Within r2SCAN meta-GGA, an In atom (bonded to 5 O; 2.61 Å from the defect) at an O vacancy holding two H (charge +2; as one H on metal and a hydroxyl; the missing O was bonded to 1 In, 1 Ga and 2 Zn; nearest metals Zn at 1.7 Å, Ga at 2.0 Å, Zn at 2.1 Å, In at 3.0 Å and Ga at 3.4 Å) in amorphous phase of In-Ga-Zn-O with 3:1:2 cation stoichiometry (remark: not checked against measurements; a learned potential made the glass; includes a lasting rearrangement of the glass; without the cell's charged background, about 0.2 eV higher per unit of positive charge; with the core hole its sign may differ) is found to have an initial-state In 1s core-level shift (CLS) from the mean In binding energy in the defect-free film of -0.06 eV and an initial-state In 1s core-level binding energy shift relative to the same atom in the defect-free structure of -0.29 eV.

Within r2SCAN-D4//ωB97X-D3(BJ), dissociative electron attachment to gas-phase VOF yielding VF⁻ + O (remark: not checked against measurements) is found to have a 0 K thermochemical threshold energy of 5.77 eV.

Within rev-vdW-DF2//r2SCAN+rVV10, the reaction O-H* + HfCpCl3 → O-HfCl3* + CpH (HfCpCl3 = trichloro(cyclopentadienyl)hafnium) on hydroxylated m-ZrO2(-111) with 4.5 bridging OH/nm² (supercell area of 1.33 nm²) (remark: not checked against measurements) is found to have an adsorbed-product state energy with respect to the isolated reactants of -1.85 eV, a ΔE_rxn (separated reactants → separated products) of -1.53 eV and a reaction energy for desorption of the gaseous product of 0.33 eV.

interstitial C at the Σ3 (112)[1-10] symmetric tilt grain boundary in L12 Al3Sc (0.61 solute atoms per nm²) was studied in LAK + Landauer transport (remark: the same calculation in r2SCAN missed its lab check on pure metals' clean boundaries; may not be converged), where its change in specific resistance relative to the clean grain boundary equals 0.1 fΩ m², its ASR (area-specific resistance) equals 1.87 fΩ m², its average electron reflection coefficient equals 51.2 % and its G/A (Landauer) equals 0.2738 ×10¹⁵ S/m².

Within HSE06 on r2SCAN+rVV10 geometries, aluminum and tantalum co-doped ZrO2, antipolar orthorhombic phase (Pbca), at 6.25% and 6.25% of cation sites, respectively (stress-free, Zr28Al2Ta2O64 SQS supercell, one configuration) (remark: not checked against measurements) is found to have a calculated band gap (counting any defect levels) of 5.18 eV.

Within RPBE//r2SCAN+rVV10, the etch step *PtCl2 + *Cl → PtCl3(g) (the Pt is an adatom, and takes Cl from the terrace) on Pt(111) with 0.9 Cl/nm² on the terrace (cell area 1.07 nm²) (remark: not checked against measurements; its electronic state is in doubt) is found to have an energy change of the surface reaction up to the adsorbed products, without desorption of -0.39 eV.

Within rev-vdW-DF2, subsurface interstitial O under the Si-terminated TaSi2(10-12) surface (the most weakly bound atom of an adsorbed layer of 4.9 O atoms/nm² (5 per cell), with the others left on the surface, most stable site up to 2.15 Å deep) is found to have a vertical position of O above the clean surface's outermost atoms of -0.29 Å, a shortest d(O–Si) of 1.67 Å, a shortest d(O–Ta) of 2.02 Å, a distance d_O–O to the nearest neighbouring O of the overlayer of 2.32 Å and a net Bader charge of O of -1.54 e.

Within PBEsol at r2SCAN's lattice, a F interstitial paired with a C interstitial in diamond cubic Si in Fd-3m, no. 227 (charge 0, Cs symmetry, local vibrational mode: the 3rd highest of 3, mainly a stretch of Si-F) is found to have an ω_harm (64-site cell, 1 k-point) of 670 1/cm.